Simulation summary

According to DFT-PBE, FeCo2CSn [P4/mmm] has an average DOS within approximately ±0.2 eV of the Fermi level of 0.681 states/eV per atom, a spin polarisation near the Fermi level of 5.32 % and a largest local magnetic moment (spin contribution) of 1.305 μB.
At the PBE+D3(BJ) level, YLiH2F2 [R3m] shows a lattice parameter a of 3.791 Å, a lattice parameter c of 17.70 Å, a density ρ of 3.073 g/cm3 and a mean nearest-neighbour distance of 2.204 Å.